Within DFT (r2SCAN), In6TaVO8 (space group Pmm2) (+1.6% equibiaxial strain in (001), other strain components zero) is found to have an energy relative to the unstrained cell of 2.148 meV/atom and a mean in-plane stress, positive in tension of 1.375 GPa.
TaW7 (space group C2/m) (+0.8% uniaxial strain parallel to [100]) was studied in EAM (force field), where its energy relative to the unstrained cell equals 1.174 meV/atom and its uniaxial stress, positive in tension equals 2.918 GPa.
montroydite (mercuric oxide) (+0.75% uniaxial strain parallel to [100]) was studied in PBEsol+D3(BJ) (remark: doubtful: it relaxed to a cell whose proportions differ from the given one's by over 8%), where its energy relative to the unstrained cell equals 0.156 meV/atom and its uniaxial stress, positive in tension equals 0.458 GPa.
MgCd3O4 (space group Pmmm) (-1.5% biaxial strain in the (001) plane) was studied in DFT (r2SCAN), where its energy relative to the unstrained cell equals 4.379 meV/atom and its mean in-plane stress, positive in tension equals -3.657 GPa.
Within DFT (PBEsol), a two-dimensional (2D) nanosheet of ScAlCl6 (+0.75% equibiaxial in-plane strain) is found to have an energy relative to the unstrained cell of 0.511 meV/atom and a mean in-plane stress, positive in tension of 0.295 N/m.
Hg5S3Se2 (space group Cm) (+0.8% uniaxial strain along [010]) was studied in vdW-DF-C09, where its energy relative to the unstrained cell equals 0.187 meV/atom and its uniaxial stress, positive in tension equals 0.247 GPa.
BiAs2InSe2Te4 (space group Pm) (+1.5% (001) biaxial strain) was studied in r2SCAN+rVV10, where its energy relative to the unstrained cell equals 2.857 meV/atom and its mean in-plane stress, positive in tension equals 1.027 GPa.
Within OFR2, KAgPtF6 (space group P312) (+2% equibiaxial strain in (0001), other strain components zero) is found to have an energy relative to the unstrained cell of 3.341 meV/atom and a mean in-plane stress, positive in tension of 1.886 GPa.
HfZr6In (space group Amm2) (+1.6% uniaxial strain parallel to [001]) was studied in PET-OMat-S (machine-learned potential), where its energy relative to the unstrained cell equals 1.715 meV/atom and its uniaxial stress, positive in tension equals 1.468 GPa.
triiron boride (Fe3B) (space group I-42m) (+1.5% (001) biaxial strain) was studied in PET-OMat-S (machine-learned potential), where its energy relative to the unstrained cell equals 4.452 meV/atom and its mean in-plane stress, positive in tension equals 4.857 GPa.
CrS (space group P63/mmc) (-1.2% biaxial strain in the (0001) plane) was studied in MACE-MPA-0 (machine-learned potential) (remark: doubtful: it relaxed to a cell whose proportions differ from the given one's by over 8%), where its energy relative to the unstrained cell equals 2.520 meV/atom and its mean in-plane stress, positive in tension equals -2.361 GPa.
Within PET-OMat-S (machine-learned potential), B2 CoFe (+1.6% uniaxial strain parallel to [001]) is found to have an energy relative to the unstrained cell of 0.892 meV/atom and a uniaxial stress, positive in tension of 1.641 GPa.
Within PET-OMat-S (machine-learned potential), FeSbSe (space group P2_1/c) (-1.2% (001) biaxial strain) is found to have an energy relative to the unstrained cell of 5.016 meV/atom and a mean in-plane stress, positive in tension of -3.762 GPa.
Within PET-MAD-S 1.6 (machine-learned potential), CdHg3Mg4S2Se6 (space group Cm) (-1% uniaxial strain along [010]) is found to have an energy relative to the unstrained cell of 0.383 meV/atom and a uniaxial stress, positive in tension of -0.450 GPa.
ordered Cd0.5Hg0.5Se0.5Te0.5 (space group Pmm2) (+3% (010) biaxial strain) was studied in vdW-DF2, where its energy relative to the unstrained cell equals 10.99 meV/atom and its mean in-plane stress, positive in tension equals 1.550 GPa.
vanadium monoselenide (VSe) (space group P6_3/mmc) (+2.4% (10-10) biaxial strain) was studied in DFT (r2SCAN) (remark: not the ground state; doubtful), where its energy relative to the unstrained cell equals 9.585 meV/atom.
SnS (space group Imm2) (-2% uniaxial strain along [001]) was studied in vdW-DF3-opt1, where its energy relative to the unstrained cell equals 1.975 meV/atom and its uniaxial stress, positive in tension equals -1.271 GPa.
hexagonal Al4SiC4 (-1% uniaxial strain parallel to [0001]) was studied in DFT (PBEsol), where its energy relative to the unstrained cell equals 1.361 meV/atom and its uniaxial stress, positive in tension equals -3.825 GPa.
La3Cu2Ge4 (space group C2/m) (+2.4% uniaxial strain parallel to [100]) was studied in MACE-MPA-0 (machine-learned potential), where its energy relative to the unstrained cell equals 3.797 meV/atom and its uniaxial stress, positive in tension equals 2.194 GPa.
Within EAM (force field), TaCoAg (space group Cmcm) (-1.6% uniaxial strain parallel to [010]) (remark: doubtful: it relaxed to a cell whose proportions differ from the given one's by over 8%) is found to have an energy relative to the unstrained cell of 1.357 meV/atom and a uniaxial stress, positive in tension of -1.806 GPa.
Pb7SnSe8 (space group Fm-3m) (-1% (001) biaxial strain) was studied in GFN1-xTB (tight binding), where its energy relative to the unstrained cell equals 4.736 meV/atom and its mean in-plane stress, positive in tension equals -3.053 GPa.
Within TM, TlSe-type In0.5Ga0.5Te (space group I4/mcm) (+1% uniaxial strain parallel to [100]) is found to have an energy relative to the unstrained cell of 0.256 meV/atom and a uniaxial stress, positive in tension of 0.286 GPa.
MoAs2 (space group Cmc21) (-2% biaxial strain in the (001) plane) was studied in PET-OMat-S (machine-learned potential), where its energy relative to the unstrained cell equals 11.93 meV/atom and its mean in-plane stress, positive in tension equals -5.768 GPa.
Within DFT (PBEsol), TaNbN2 (space group Imm2) (-1% biaxial strain in the (001) plane) is found to have an energy relative to the unstrained cell of 5.952 meV/atom and a mean in-plane stress, positive in tension of -8.834 GPa.